Simulation summary

Calculations on a complex of an yttrium-for-aluminum substitution and a hafnium-for-aluminum substitution (Y(Al)–Hf(Al)) in 2H-AlN (charge -1, spin 1, about Cs symmetry, nucleus: Al with 4 N at 1.86 to 1.93 Å, 3.05 Å from the atom with the most spin) with r2SCAN on HSE06 geometries (remark: the isotropic part lacks core polarization) yield a ²⁷Al Fermi contact coupling A_iso of 18.0 MHz and a ²⁷Al anisotropic hyperfine constant b (A∥ = a + 2b) of 0.70 MHz.
With DD-PBE0 on HSE06 geometries, we obtain for a complex of a hafnium-for-aluminum substitution and a germanium-for-aluminum substitution (Hf(Al)–Ge(Al)) in alpha-Al2O3 (R-3c, no. 167) (charge -1, spin 1/2, about C3 symmetry, nucleus: Al with 6 O at 1.86 to 1.99 Å, 3.33 Å from the atom with the most spin) (remark: the isotropic part lacks core polarization) a ²⁷Al Fermi contact coupling A_iso of -4.54 MHz and a ²⁷Al anisotropic hyperfine constant b (A∥ = a + 2b) of 0.96 MHz.